DFT results

Calculations on the gas-phase dissociative ionization e⁻ + AlMe2(SiCl3) → AlMe(SiCl3) + CH3⁺ + 2 e⁻ with PBE0-D3(BJ)//ωB97X-D3(BJ) (remark: not checked against measurements) yield a thermochemical threshold energy at 0 K of 13.32 eV.

With ωB97M-V//ωB97X-D3(BJ), we obtain for the gas-phase dissociative ionization e⁻ + MoOCl(NMe2) → MoOCl + NMe2⁺ + 2 e⁻ (remark: not checked against measurements; a ground state's spin is unsure; the ion is taken intact, though it has a lower isomer) a thermochemical threshold energy at 0 K of 12.13 eV.

Calculations on dissociative ionization of gaseous OCH$_2$CF$_3$ by electron impact to give rearranged CF$_3$CH$_2$⁺, neutral O and 2 outgoing electrons (parent molecule: 2,2,2-trifluoroethoxyl radical) with PBE0-D3(BJ)//ωB97X-D3(BJ) (remark: not checked against measurements) yield a thermochemical threshold energy at 0 K of 12.86 eV.

Calculations on the gas-phase ion-pair formation e⁻ + AlH3(AsH3) → AlH3⁻ + AsH3⁺ + e⁻ with ωB97M-V//ωB97X-D3(BJ) (remark: not checked against measurements) yield a thermochemical threshold energy at 0 K of 9.87 eV.

With CCSD(T)//ωB97X-D3(BJ), we obtain for the gas-phase EI fragmentation CoHF + e⁻ → [CoH]⁺ + F + 2e⁻ (remark: not checked against measurements) a thermochemical threshold energy at 0 K of 13.09 eV.

Calculations on dissociative ionization of gaseous Mo(CO)6 by electron impact to give Mo(CO)5 + CO⁺ + 2 e⁻ with r2SCAN-D4//ωB97X-D3(BJ) (remark: not checked against measurements) yield a thermochemical threshold energy at 0 K of 15.58 eV.

With PBE0-D3(BJ)//ωB97X-D3(BJ), we obtain for dissociative electron attachment to gas-phase SiF$_2$Br$_2$ yielding Br⁻ and SiF$_2$Br (remark: not checked against measurements) a thermochemical threshold energy at 0 K of 0.74 eV.

With CCSD(T)//ωB97X-D3(BJ), we obtain for dissociative electron attachment to gas-phase InFBr yielding Br⁻ and InF (remark: not checked against measurements) a thermochemical threshold energy at 0 K of -2.10 eV.